DFT results

corundum-type Ti2O3 (R-3c) was studied in PW91 (remark: doubtful), where its density of states within about 0.2 eV of the Fermi level equals 0.407 states/eV per atom.
Within rSCAN, InNi2Sb (Immm, #71) is found to have a density of states within about 0.2 eV of the Fermi level of 0.515 states/eV per atom and a mean Fermi velocity of 4.888 10⁵ m/s.
Within PBE, Sn2CuAgNi4 (R-3m, #166) is found to have a density of states within about 0.2 eV of the Fermi level of 0.557 states/eV per atom.
Within PBE, HfFe2BaO6 (P4/mmm, #123) is found to have a density of states within about 0.2 eV of the Fermi level of 0.588 states/eV per atom, a spin polarisation near the Fermi level of -64.70 %, a shear modulus (Hill average) of 60.03 GPa, a Young's modulus (Hill average) of 159.2 GPa, an elastic constant C11 of 206.9 GPa and an elastic constant C12 of 169.5 GPa.
Within LDA, Al4RhRu3 (Im-3m, #229) is found to have a density of states within about 0.2 eV of the Fermi level of 0.712 states/eV per atom.
ZnSiN2 (P-6m2) was studied in vdW-DF-cx, where its density of states within about 0.2 eV of the Fermi level equals 0.263 states/eV per atom and its mean Fermi velocity equals 5.068 10⁵ m/s.
Be3InPSb2 (P-6m2) (on the lattice of Be3InPAs2) was studied in rSCAN, where its density of states within about 0.2 eV of the Fermi level equals 0.216 states/eV per atom.
Within LDA, Pt6Mo2W (C2/m, #12) is found to have a density of states within about 0.2 eV of the Fermi level of 0.554 states/eV per atom.
Within PBE, BaVO2S (Pmm2) (+0.75% uniaxial strain along [010]) is found to have a density of states within about 0.2 eV of the Fermi level of 0.404 states/eV per atom, a spin polarisation near the Fermi level of 86.08 %, a largest spin moment on one atom of 0.904 μB and a uniaxial stress, positive in tension of 0.500 GPa.
Within PBE+D2, FeCoNi2 (R-3m) is found to have a density of states within about 0.2 eV of the Fermi level of 1.004 states/eV per atom, a mean Fermi velocity of 3.187 10⁵ m/s, a spin polarisation near the Fermi level of -64.80 % and a largest spin moment on one atom of 2.466 μB.
Ti3HfN4 (R-3m, #166) (uniaxial [0001] strain of +1%) was studied in r²SCAN, where its density of states within about 0.2 eV of the Fermi level equals 0.373 states/eV per atom, its energy relative to the unstrained cell equals 1.234 meV/atom and its uniaxial stress, positive in tension equals 4.123 GPa.
α-titanium (P63/mmc, #194) (+1% (0001) biaxial strain) was studied in r²SCAN, where its density of states within about 0.2 eV of the Fermi level equals 0.908 states/eV per atom, its mean Fermi velocity equals 3.180 10⁵ m/s, its energy relative to the unstrained cell equals 1.678 meV/atom and its mean in-plane stress, positive in tension equals 2.127 GPa.